{"formula": "pyrochlore bismuth platinate", "xc": "HSE06", "theoretical E_gap [eV]": 2.1}
{"formula": "Hf2ZrGaN", "sg": "Cmcm", "xc": "r2SCAN", "plasma frequency [eV]": 4.08, "Fermi velocity vF (rms) [×10⁵ m/s]": 4.72, "product of electrical resistivity ρ and carrier mean free path λ [×10⁻¹⁶ Ω m²]": 14.7, "smallest intraband plasma frequency [eV]": 2.30, "largest intraband plasma frequency [eV]": 5.71, "figure of merit ρλ along the optimal transport axis [×10⁻¹⁶ Ω m²]": 7.99}
{"formula": "Rb2K2ZnBi2", "sg": "R-3m", "xc": "r2SCAN+rVV10", "electron DOS mass mde [m0]": 0.21, "conduction band effective density of states Nc at 300 K [per cm³]": 2.4e+18, "energy difference between the first and second conduction bands [eV]": 1.68, "hole effective mass mh* [m0]": 2.3, "hole DOS mass mdh [m0]": 6.1, "NV (300 K) [per cm³]": 3.8e+20}
{"formula": "Mn3Pd12Ge", "sg": "P4/mmm", "xc": "r2SCAN", "total magnetic moment per atom [μB/atom]": 0.9}
{"formula": "silver dithionate (AgSO3)", "sg": "P21/c", "xc": "r2SCAN", "B/G ratio": 3.11, "longitudinal sound velocity [km/s]": 2.36, "shear-wave speed cs [km/s]": 1.12, "mean sound speed [km/s]": 1.26, "Debye temperature θD [K]": 152, "minimum lattice thermal conductivity [W/m-K]": 0.42}
{"formula": "mcconnellite (cuprous chromite)", "xc": "r2SCAN+U", "B/G ratio": 2.84, "longitudinal sound velocity [km/s]": 6.74, "shear-wave speed cs [km/s]": 3.30, "mean sound speed [km/s]": 3.71, "Debye temperature θD [K]": 498, "minimum lattice thermal conductivity [W/m-K]": 1.5}
{"formula": "Pd4Pt4Ag", "sg": "I4/mmm", "xc": "r2SCAN", "average Bader volume per Pd atom [Å3]": 14.5, "average Bader volume per Pt atom [Å3]": 16.3, "average Bader volume per Ag atom [Å3]": 14.2}
{"formula": "Sr2NiRhZn6", "sg": "Fm-3m", "xc": "r2SCAN", "ε″ (interband, 3 eV)": 13, "ε″ (interband, 5 eV)": 6.3}
{"formula": "Bi(SO4)(OH)", "sg": "P21/c", "xc": "r2SCAN", "heat of formation [eV atom⁻¹]": -1.4}
{"formula": "BaIn3", "sg": "Cmcm", "xc": "r2SCAN", "hyperbolic window width [eV]": 0.00, "average interband ε₂ between 800 and 2500 nm": 41}
{"formula": "PdSi3P4", "sg": "I-42m", "xc": "r2SCAN", "heat of formation [eV atom⁻¹]": -0.3}
{"formula": "BaTaAsO6", "sg": "P312", "xc": "r2SCAN", "theoretical E_gap [eV]": 3.0}
{"formula": "TaV5Pt2", "sg": "P-4m2", "xc": "r2SCAN", "average Bader volume per Ta atom [Å3]": 14.9, "average Bader volume per V atom [Å3]": 11.1, "average Bader volume per Pt atom [Å3]": 22.8}
{"formula": "TiNbWIr", "sg": "F-43m", "xc": "r2SCAN", "heat of formation [eV atom⁻¹]": -0.5}
{"formula": "SrV2TeO8", "sg": "C2/m", "xc": "r2SCAN", "C44 [GPa]": 43.3, "C55 [GPa]": 29.3, "C66 [GPa]": 18.5, "C15 [GPa]": -17.0, "C25 [GPa]": -10.3, "C35 [GPa]": -6.1}
{"formula": "Sc2CoAl3", "sg": "P63/mmc", "xc": "r2SCAN", "EFG Vzz (Sc) [×10²¹ V/m²]": 0.51, "Sc quadrupolar asymmetry parameter ηQ": 0.00, "size of the Sc NMR quadrupolar coupling CQ [MHz]": 2.74, "highest ν_NQR(Sc) [MHz]": 0.587, "EFG Vzz (Co) [×10²¹ V/m²]": 0.83, "Co quadrupolar asymmetry parameter ηQ": 0.00}
{"formula": "calcium tin oxide (CaSnO3)", "sg": "R-3c", "xc": "r2SCAN", "effective hole mass parallel to the ab plane [m0]": 2.1, "hole effective mass along the c axis [m0]": 2.9}
{"formula": "LaAgIn6", "sg": "Cmmm", "xc": "r2SCAN", "optical absorption per unit volume of a small spherical particle in water between 400 and 700 nm [μm²/μm³]": 12, "optical absorption per unit volume of a small spherical particle in water between 700 and 1350 nm [μm²/μm³]": 2.4}
{"formula": "K2UNpS4", "sg": "P2/m", "xc": "r2SCAN+rVV10", "energy above the convex hull [meV atom⁻¹]": 0.0, "cohesive energy (E_coh) [eV atom⁻¹]": 4.99, "density [g cm⁻³]": 5.26, "formation energy with SOC [eV atom⁻¹]": -1.829}
{"formula": "C12H4O2S5", "sg": "P-1", "xc": "r2SCAN+rVV10", "electron DOS mass mde [m0]": 2.5, "conduction band effective density of states Nc at 300 K [per cm³]": 1e+20, "energy difference between the first and second conduction bands [eV]": 0.32, "hole effective mass mh* [m0]": 1.7, "hole DOS mass mdh [m0]": 3.6, "NV (300 K) [per cm³]": 1.7e+20}
{"formula": "Sr2NiZrO6", "sg": "Fm-3m", "xc": "r2SCAN+U", "per-atom electron population of the occupied Ni(3d) states": 7.9, "nickel 3d band centre (filled states only, valence band top at zero) [eV]": -4.14, "per-atom electron population of the occupied Zr(4d) states": 1.9, "zirconium 4d band centre (filled states only, valence band top at zero) [eV]": -3.27, "per-atom electron population of the occupied O(2p) states": 5.0, "oxygen 2p band centre (filled states only, valence band top at zero) [eV]": -2.23}
{"formula": "TaWSi", "sg": "Pnma", "xc": "r2SCAN", "EFG Vzz (Ta) [×10²¹ V/m²]": 7.32, "Ta quadrupolar asymmetry parameter ηQ": 0.16, "size of the Ta NMR quadrupolar coupling CQ [MHz]": 561, "highest ν_NQR(Ta) [MHz]": 120, "EFG Vzz (W) [×10²¹ V/m²]": -15.7, "W quadrupolar asymmetry parameter ηQ": 0.33}
{"formula": "Y2Rh6B", "sg": "Fm-3m", "xc": "r2SCAN", "EFG Vzz (Y) [×10²¹ V/m²]": 0.00, "EFG Vzz (Rh) [×10²¹ V/m²]": -4.48, "Rh quadrupolar asymmetry parameter ηQ": 0.00, "EFG Vzz (B) [×10²¹ V/m²]": 0.00}
{"formula": "Rb3AgMg2Cl8", "sg": "P-3m1", "xc": "HSE06", "theoretical direct band gap [eV]": 5.09, "theoretical band gap including spin-orbit coupling [eV]": 5.06}